DFT results

- diamond cubic Si, iron at an interstitial site complexed with hydrogen at an interstitial site, charge 0, spin 3/2, about Cs symmetry, nucleus: Si with 4 Si at 2.34 to 2.35 Å, 4.83 Å from the atom with the most spin: HSE06 (remark: the isotropic part lacks core polarization) ²⁹Si a_iso -9.61 MHz, b(²⁹Si) (A∥ = a + 2b) -1.30 MHz